With r²SCAN+U, we obtain for MoTi₂Sr₃O₉ (space group C2/m) a maximum local spin magnetic moment μ_spin within a sphere of 1.00 Bohr magnetons. With r2SCAN, we obtain for SnPdGdLi (space group F4̄3m) a maximum local spin magnetic moment μ_spin within a sphere of 7.10 Bohr magnetons. Calculations on PtGdGe₂ (space group Immm) with r2SCAN yield a maximum local spin magnetic moment μ_spin within a sphere of 7.11 Bohr magnetons. Calculations on MnPbSr₂Cl₈ (space group P2/m) with r²SCAN+U+rVV10 yield a maximum local spin magnetic moment μ_spin within a sphere of 4.53 Bohr magnetons.